According to r2SCAN+U, thallium copper zirconium fluoride (TlCu2ZrF8) [C2/m] has a V/N of 16.1 Å³ per atom.

According to r2SCAN meta-GGA, EuGe2-type calcium disilicide [P-3m1] has a rigidity modulus of 39.0 GPa, a Young modulus of 97.6 GPa, a negative ratio of transverse to axial strain of 0.25, a theoretical density of 2.49 g/cc, a bulk modulus B of 60.7 GPa and a universal anisotropy index (5G_V/G_R + K_V/K_R − 6) of 1.5. In experiments on CaSi2 (R-3m), the density is 2.5 g/cm³ (298 K).

According to r2SCAN meta-GGA, K2ZnCr2O8·2H2O [C2/c] has a rigidity modulus of 18.9 GPa, a Young modulus of 48.4 GPa, a negative ratio of transverse to axial strain of 0.28, a theoretical density of 2.96 g/cc, a bulk modulus B of 31.4 GPa and a universal anisotropy index (5G_V/G_R + K_V/K_R − 6) of 1.2.

According to r2SCAN meta-GGA, In3AlO6 [R-3] has a mean Bader effective charge Q_B of In of 1.96 e, a mean Bader effective charge Q_B of Al of 2.59 e and a mean Bader effective charge Q_B of O of -1.41 e.

At the r2SCAN meta-GGA level, the Sc-Rh-Ir compound Sc5Rh4Ir [P4/mmm] shows an E_form of -1.08 eV atom⁻¹.

At the r2SCAN meta-GGA level, the Pd-Ag-Sn compound PdAgSn2 [P-3m1] shows an elastic stiffness C11 of 105 GPa, an elastic stiffness C12 of 85.1 GPa, an elastic stiffness C13 of 61.2 GPa, an elastic stiffness C33 of 140 GPa, an elastic stiffness C44 of 43.5 GPa and an elastic stiffness C14 of 5.1 GPa.

According to r2SCAN meta-GGA, praseodymium rhenium oxide (Pr3ReO7) [Cmcm] (remark: 4f levels left out; 4f moments left out) has a dE_g/dP of -1.7 meV/GPa, a theoretical ∂E_g/∂(ln V) of 0.22 eV, a theoretical direct band gap deformation potential ∂E_g,dir/∂ln V of 0.07 eV, a volume dependence of the magnetic moment, ∂ln m/∂ln V of 0.30 and a bulk modulus B of 134 GPa.

At the r2SCAN+rVV10 level, Ta2RuTe4 [P-1] shows a product of resistivity and electron mean free path along the least favourable axis of 65.1 ×10⁻¹⁶ Ω m².